formula  symmetry  functional  result
Ta3CSb  Cmcm  r²SCAN  per-atom electron population of the occupied Sb(5p) states 3.5; Sb 5p-band center vs. E_F (occupied states) -4.72 eV
AlSrTlF₆  Imma, #74  r²SCAN  per-atom electron population of the occupied F(2p) states 5.7; occupied F 2p band center relative to the valence band maximum -2.55 eV